Calculated properties

| Formula | Case | Theory | Remark | Result |
|---|---|---|---|---|
| OH/Si(111) at 1 ML coverage (one OH atop each surface Si) | band of the Si-O stretch of O bonded to Mo and Si (mixed with the Mo-O stretch of O bonded to Mo and Si; motion of the slab's own bonds; one mode per cell) at the reacting site after the step O-H* + MoO2Cl2 → O-MoO2Cl* + HCl, A<sub>cell</sub> = 1.2 nm² | r²SCAN+rVV10 | an idealized termination; the product may have lower forms | ⟨d⟩ of the stretching bonds 1.699 Å; Cartesian harmonic force constant k coupling the two atoms along their bond 14.3 eV/Å²; assigned motion's contribution to the vibrational band 46 % |
| bare C54-TiSi2(001) | surface Ti atom (bonded to 7 Si, and to N of the adsorbate; 0.1 Å above the adsorbate-free surface's top heavy atom; one of 2 alike) beside intact adsorbed Zr(NMe2)4, coverage 0.64 per nm² | PBEsol ΔSCF on r²SCAN+rVV10 geometries | its lab check passed, but had no case like this; the thin slab distorts; the surface is metastable, as it has a lower form; a bond of the surface opens | Ti 2p3/2 BE shift from the substrate signal 0.67 eV |